DFT results

[hybrid DFT (HSE06)] monoclinic Ta4Nb4AsP7 (Cm, #8): density of states within about 0.4 eV of the Fermi energy = 0.130 states/eV per atom
[HISS] trigonal YAlSi (P31m, #157), neutral Y vacancy, simulation box of 54 atoms: density of states within about 0.4 eV of the Fermi energy = 0.326 states/eV per atom